Calculated properties

triclinic GaRuNbO₆ (space group P1̄) | DFT (r2SCAN) | density: 6.18 g/cm³ | energy above competing phases: 28 meV/atom | cohesive energy: 5.70 eV/atom | states at Fermi level: 0.14 per eV per atom
rhombohedral V₆Rh₇Bi₇ (space group R3) | DFT-LDA | shear modulus: 36 GPa | Young's modulus: 99 GPa
tetragonal YFeRhGe₂ (space group P4/nmm) | DFT (r2SCAN) | density: 7.60 g/cm³ | energy above competing phases: 18 meV/atom | cohesive energy: 5.10 eV/atom | states at Fermi level: 0.42 per eV per atom
rhombohedral BaMn₃FeF₁₁ (space group R3c) | DFT (r2SCAN) | formation energy: -3.1 eV per atom
orthorhombic Ca₃RuO₅ (space group Pbcm) | DFT (r2SCAN) | largest atomic moment: 1.74 μB | magnetisation: 0.00 T | lead of parallel spins over the best other order: -73 meV per magnetic atom
monoclinic Al₂HfS₅ (space group C2/m) | r²SCAN+rVV10 | magnetic moment: 0.0 μB per atom
tetragonal manganese disilicide (MnSi₂) (space group P4/mmm) | DFT (r2SCAN) | formation energy: -0.2 eV per atom
cubic LiBa₂TcO₆ (space group Fm3̄m) | DFT (r2SCAN) | electronic permittivity by r2SCAN: 4.91
CuMgMnGaO4 (space group I-4), start: HSE06 | DFT (HSE06) | band gap of the HSE06 run from which G0W0 starts: 1.45 eV
tetragonal bismuth oxyfluoride (BiOF) (space group P4₂/m) | DFT (r2SCAN) | formation energy: -1.9 eV per atom
orthorhombic LiNiOF (space group Pmmn) | LDA+U | twist of the spin spiral, by the generalised Bloch theorem: 0 ° per nm
hexagonal Mn₂B₅ (space group P6₃/mmc) | DFT (r2SCAN) | bulk modulus: 295 GPa